{"formula": "cubic gallium monoarsenide", "sg": "#216", "case": "Ga-core 30° Shockley partial with Ga on the As site,, Burgers vector 1/6⟨112⟩, line along ⟨110⟩, glide plane (111), core structure: glide set, with its core atoms paired along the line, one defect per 16.0 Å of line", "xc": "HSE06 on r2SCAN geometries", "remark": "the same calculation in r2SCAN missed its lab check in Si", "segregation energy from the bulk (charge state -1) to the dislocation core (charge state 0), Fermi level at mid-gap, sign chosen so that positive means attraction [eV]": 0.87, "segregation energy to the dislocation for charge state 0, sign chosen so that positive means attraction [eV]": 1.22, "segregation energy to the dislocation for charge state -1, sign chosen so that positive means attraction [eV]": 0.46, "segregation energy to the dislocation for charge state -2, sign chosen so that positive means attraction [eV]": 0.24}
{"formula": "cubic molybdenum", "sg": "#229", "case": "Au_Mo at the 1/2⟨111⟩ screw dislocation, dislocation with b = 1/2⟨111⟩ lying along ⟨111⟩, defect–image distance 8.1 Å along the line", "xc": "r2SCAN on PBEsol geometries", "remark": "this method missed its lab check in other metals", "defect–dislocation binding energy, positive for attraction [eV]": 1.07}
{"formula": "hexagonal carborundum", "sg": "#186", "case": "V_C defect at the basal 30° Shockley partial dislocation with C core, 4H polytype, Burgers vector 1/3⟨1-100⟩, line along ⟨11-20⟩, glide plane (0001), core structure: glide set, with its core atoms paired along the line, one defect per 12.3 Å of line", "xc": "HSE06 on r2SCAN geometries", "remark": "the same calculation in r2SCAN missed its lab check in Si", "segregation energy from the bulk (charge state +2) to the dislocation core (charge state 0), Fermi level at mid-gap, sign chosen so that positive means attraction [eV]": 3.29, "segregation energy to the dislocation for charge state +1, sign chosen so that positive means attraction [eV]": 3.08, "segregation energy to the dislocation for charge state 0, sign chosen so that positive means attraction [eV]": 3.55}
{"formula": "cubic elemental silicon", "sg": "#227", "case": "N on an interstitial site at the Shockley partial with a 90° angle between Burgers vector and dislocation line, Burgers vector 1/6⟨112⟩, line along ⟨110⟩, glide plane (111), core structure: glide set, with the double-period reconstruction, one defect per 15.4 Å of line", "xc": "HSE06 on r2SCAN geometries", "remark": "the same calculation in r2SCAN missed its lab check", "segregation energy to the dislocation for charge state 0, sign chosen so that positive means attraction [eV]": 1.73, "segregation energy to the dislocation for charge state +1, sign chosen so that positive means attraction [eV]": 1.70, "segregation energy to the dislocation for charge state -1, sign chosen so that positive means attraction [eV]": 1.56}
{"formula": "cubic germanium", "sg": "#227", "case": "Ge on an interstitial site at the Shockley partial with a 30° angle between Burgers vector and dislocation line, Burgers vector 1/6⟨112⟩, line along ⟨110⟩, glide plane (111), core structure: glide set, with its core atoms paired along the line, one defect per 16.1 Å of line", "xc": "HSE06 on r2SCAN geometries", "remark": "the same calculation in r2SCAN missed its lab check in Si; an electronic state is unsure", "segregation energy to the dislocation with EF at VBM + 0.11 eV, sign chosen so that positive means attraction [eV]": 1.17, "segregation energy to the dislocation with EF at VBM + 0.61 eV, sign chosen so that positive means attraction [eV]": 1.63}
{"formula": "cubic wolfram", "sg": "#229", "case": "Zn_W at the 1/2⟨111⟩ edge dislocation, Burgers vector b = 1/2⟨111⟩, ξ = ⟨112⟩, glide on (110), linear defect density of 1 per 7.7 Å", "xc": "RPBE on PBEsol geometries", "remark": "the same calculation in r2SCAN missed its lab check", "defect–dislocation binding energy, positive for attraction [eV]": 0.99}
{"formula": "hexagonal elemental ruthenium", "sg": "#194", "case": "Hf substituting for Ru at the basal ⟨a⟩ edge dislocation, 1/3⟨11-20⟩(0001) slip system, line direction ξ = ⟨1-100⟩, 1 defect per 9.3 Å of line length", "xc": "PBEsol", "remark": "the same calculation in r2SCAN missed its lab check in other metals", "defect–dislocation binding energy, positive for attraction [eV]": 1.95}
{"formula": "hexagonal cobalt metal", "sg": "#194", "case": "Co-site Ta at an ⟨a⟩ edge dislocation of the prismatic slip system, slip vector 1/3⟨11-20⟩, slip plane (11̄00), dislocation line parallel to [0001], linear defect density 1 per 8.2 Å", "xc": "RPBE", "remark": "the same calculation in r2SCAN missed its lab check in other metals", "defect–dislocation binding energy, positive for attraction [eV]": 0.98}
{"formula": "cubic elemental rhodium", "sg": "#225", "case": "interstitial F at the 60° dislocation with Burgers vector b = 1/2⟨110⟩, Burgers vector b = 1/2⟨110⟩, ξ = ⟨110⟩, glide on (111), linear defect density of 1 per 8.0 Å", "xc": "r2SCAN on PBEsol geometries", "remark": "this method missed its lab check in other metals", "defect–dislocation binding energy, positive for attraction [eV]": 2.22}
{"formula": "cubic aluminium", "sg": "#225", "case": "W_Al at the 1/2⟨110⟩ edge dislocation, Burgers vector b = 1/2⟨110⟩, ξ = ⟨112⟩, glide on (111), linear defect density of 1 per 9.8 Å", "xc": "r2SCAN on PBEsol geometries", "remark": "this method missed its lab check; only the best place tried, as it's hardly bound or is repelled", "defect–dislocation binding energy, positive for attraction [eV]": -0.07}
{"formula": "GaN", "sg": "P63mc", "case": "interstitial Cu at the threading mixed (a+c) dislocation, Burgers vector 1/3⟨11-23⟩, line along [0001], glide plane (1-100), lowest core structure found, one defect per 10.4 Å of line", "xc": "HSE06 on r2SCAN geometries", "remark": "the same calculation in r2SCAN missed its lab check in Si; the core shifts or is rebuilt, so it depends on the defects' spacing; may not be converged with the cell's size", "segregation energy to the dislocation for charge state +1, sign chosen so that positive means attraction [eV]": 3.44}
{"formula": "cubic iridium", "sg": "#225", "case": "Nb_Ir at the 1/2⟨110⟩ edge dislocation, Burgers vector b = 1/2⟨110⟩, ξ = ⟨112⟩, glide on (111), linear defect density of 1 per 9.4 Å", "xc": "PBEsol", "remark": "the same calculation in r2SCAN missed its lab check in other metals", "defect–dislocation binding energy, positive for attraction [eV]": 0.66}